Compound, Space group, Theory, r²SCAN energy gap without spin-orbit interaction [eV]
KLiIBr, P3m1, r²SCAN, 4.98